Calculated properties

r2SCAN gives V6Mn5Ni [Immm] a calculated VBM–CBM gap of 0.0 eV.